bismuth magnesium manganese oxide (Bi₂MgMnO₆) [R3] | r²SCAN+U | magnetic moment per atom 0.0 μB per atom
AgCs₂AsI₆ [Fm3̄m] | r2SCAN | magnetic moment per atom 0.0 μB per atom
copper sulfide (Cu₄S₅) [P6₃/mmc] | r2SCAN | magnetic moment per atom 0.0 μB per atom
yttrium iron carbide (Y₃FeC₂) [Pmmm] | r2SCAN | magnetic moment per atom 0.0 μB per atom